Q: What does HSE06 give for the Si interstitial in h-boron nitride?
A: The shortest Si–N bond length, q = +2 is 1.97 Å, the shortest Si–B bond length, q = +1 is 2.16 Å, the shortest Si–N bond length, q = 0 is 1.96 Å, the shortest Si–N bond length, q = -1 is 1.95 Å, the shortest Si–B bond length, q = -2 is 1.96 Å and the shortest Si–B bond length, q = -3 is 1.98 Å.

Task: estimate the r²SCAN result for Si on Al's site in GaAl7N8 [Cm] (an ordered alloy, on the 4b site with 4 N neighbours at a mean 1.89 Å) (remark: this charge state isn't settled).
Answer: shortest Si–N bond length, q = 0 1.72 Å and magnitude of the Si displacement from its lattice site for defect charge 0 0.05 Å

Q: What does HSE06 give for the Si interstitial in w-indium nitride?
A: The shortest Si–N bond length, q = +4 is 1.76 Å.

Task: estimate the r²SCAN result for Si on N's site in wurtzite GaN [P63mc].
Answer: shortest Si–N bond length, q = +5 1.88 Å, magnitude of the Si displacement from its lattice site for defect charge +5 1.17 Å, shortest Si–Ga bond length, q = +2 2.31 Å, magnitude of the Si displacement from its lattice site for defect charge +2 0.13 Å, shortest Si–Ga bond length, q = +1 2.23 Å and magnitude of the Si displacement from its lattice site for defect charge +1 0.10 Å

Q: What does DD-RSH-CAM give for the Si interstitial in anosovite-type tantalum(V) nitride?
A: The shortest Si–N bond length, q = +4 is 1.70 Å.

Task: estimate the r²SCAN result for Si on N's site in YAl3N4 [Cm] (an ordered alloy, on the 2a site with 4 Al neighbours at a mean 2.02 Å) (remark: this charge state isn't settled).
Answer: shortest Si–N bond length, q = +5 1.72 Å, magnitude of the Si displacement from its lattice site for defect charge +5 1.82 Å, shortest Si–N bond length, q = +4 1.74 Å, magnitude of the Si displacement from its lattice site for defect charge +4 1.90 Å, shortest Si–N bond length, q = +2 1.75 Å and magnitude of the Si displacement from its lattice site for defect charge +2 0.27 Å